| Formula | Method | Result |
|---|---|---|
| system of composition (HF)2(NH2F) | counterpoise-corrected MP2/CBS with CCSD(T) correction for pairs | nonadditive fraction of the interaction energy 19.2 %; energy required to remove the most loosely bound molecule 45.5 kJ mol⁻¹ |
| system of composition (HF)2(H2S) | counterpoise-corrected MP2/CBS with CCSD(T) correction for pairs | nonadditive fraction of the interaction energy 18.3 % |
| (HF)2(HCl)2(H2S) | counterpoise-corrected MP2/CBS with CCSD(T) correction for pairs | nonadditive fraction of the interaction energy 32.7 %; energy required to remove the most loosely bound molecule 18.4 kJ mol⁻¹ |
| system of composition (HF)2(HCl)(H2S)(NH2F) | counterpoise-corrected MP2/CBS with CCSD(T) correction for pairs | nonadditive fraction of the interaction energy 32.2 %; energy required to remove the most loosely bound molecule 25.9 kJ mol⁻¹ |